First-principles data

Calculations on Na3AlTi2O6 [C2/m, No. 12] (treated as non-magnetic) with r2SCAN yield a ΔHf of -2.67 eV atom⁻¹.

With HSE06, we obtain for RaHfO3 [Pm-3m, No. 221] an average volume per atom of 15.0 Å^3/atom.

With PBE, we obtain for ReMnB [Pnma, No. 62] (treated as non-magnetic) a ΔHf of -0.28 eV atom⁻¹.

Calculations on NaFeSiF7 [C2/m, No. 12] with r2SCAN yield a calculated minimum direct band gap of 1.15 eV.